Computed values

Rb2CaYbBi2 (space group P-4m2, No. 115) was studied in HSE06, where its computed bandgap equals 1.30 eV.
Cs2PtF6 (caesium hexafluoroplatinate(IV)) (space group Fm-3m, No. 225) was studied in HSE06, where its computed bandgap equals 5.01 eV.
CaMnIrP2 (space group I-4m2, No. 119) was studied in r2SCAN, where its computed bandgap equals 0.00 eV.
Pd7Ga (space group Fm-3m, No. 225) was studied in r2SCAN, where its computed bandgap equals 0.00 eV.
Within r2SCAN, V3MoAl (space group P-1, No. 2) is found to have a computed bandgap of 0.00 eV.
Na2Y(CO3)2(OH) (space group C2/c, No. 15) was studied in HSE06, where its computed bandgap equals 6.73 eV.
Within HSE06, Tl3NbBr2F6 (space group P-3m1) is found to have a computed bandgap of 2.57 eV.
Within r2SCAN, Cu5Zn2Ge (space group I4/mmm, No. 139) is found to have a computed bandgap of 0.00 eV.
Within HSE06, Ag2InAlTe4 (space group I-4) is found to have a computed bandgap of 1.52 eV.
Within HSE06, CaZrPt2As2 (space group P6_3/mmc, No. 194) is found to have a computed bandgap of 0.00 eV.
Within HSE06, Hg4ZnTe5 (space group R3m, No. 160) is found to have a computed bandgap of 0.23 eV.
Rb2Rh(IO3)6 (space group R-3, No. 148) was studied in HSE06, where its computed bandgap equals 1.73 eV.
Within r2SCAN, Ca2LaGa4 (space group Immm, No. 71) is found to have a computed bandgap of 0.00 eV.
CuPdTe3 (space group P2_1/m, No. 11) was studied in HSE06, where its computed bandgap equals 0.00 eV.
Within HSE06, Rb3Ac2US6 (space group C2/m, No. 12) is found to have a computed bandgap of 1.26 eV.
Within HSE06, SrPuO3 (strontium plutonate) (space group Imma, No. 74) is found to have a computed bandgap of 3.09 eV.
Within r2SCAN, RhGaGe (space group F-43m, No. 216) is found to have a computed bandgap of 0.00 eV.
Within r2SCAN, Sc2ZrRu3 (space group P-3m1, No. 164) is found to have a computed bandgap of 0.00 eV.
Within GW (G0W0 from r2SCAN), CaMoF6 (space group R-3, No. 148) is found to have a computed bandgap of 4.01 eV.
Rb2MnI4 (space group P2_1/m, No. 11) was studied in HSE06, where its computed bandgap equals 4.39 eV.
KAmO2(CO3) (space group P6_3/mmc, No. 194) was studied in r2SCAN, where its computed bandgap equals 0.25 eV.
InGeTaO6 (space group P-31c, No. 163) was studied in HSE06, where its computed bandgap equals 4.76 eV.
Within r2SCAN+rVV10, C10H11N3O2 (space group P-1, No. 2) is found to have a computed bandgap of 1.82 eV.
Within r2SCAN+U, Co2P5O16 (space group P2/c, No. 13) is found to have a computed bandgap of 0.31 eV.